With GGA-PBEsol, we obtain for La2AlGa (No. 38) (remark: without LO-TO splitting) a highest Γ-point phonon frequency of 286 cm^-1.
Calculations on Au2Sb (Fm-3m) with HSE06 yield a mean density of states in a window of roughly ±0.2 eV centred on EF of 0.286 states/eV per atom and a ⟨vF⟩ of 11.56 10⁵ m/s.
Calculations on HfAuAl (P-6m2) with HSE06 yield a calculated energy gap of 0.00 eV.
With revPBE0+SOC, we obtain for InGa6As7 (No. 160) (on the lattice of InGa6P7) a calculated minimum direct band gap of 2.160 eV.
With r²SCAN, we obtain for Al6P5As (No. 156) (at 1.5 GPa) (remark: without LO-TO splitting) a highest Γ-point phonon frequency of 492 cm^-1.
Calculations on Y2Ag2Te (Amm2) with HSE06 yield a calculated energy gap of 0.00 eV.
With r²SCAN, we obtain for CoRh4Al5 (No. 83) a mean density of states in a window of roughly ±0.2 eV centred on EF of 0.290 states/eV per atom.
Calculations on LiBaScAs2 (No. 119) with MACE-MPA-0 (machine-learned potential) yield a G_VRH of 18.24 GPa, a Hill-averaged Young's modulus of 47.85 GPa, an elastic tensor component C11 of 85.47 GPa, an elastic tensor component C12 of 22.48 GPa, an elastic tensor component C13 of 28.76 GPa and an elastic tensor component C33 of 55.60 GPa.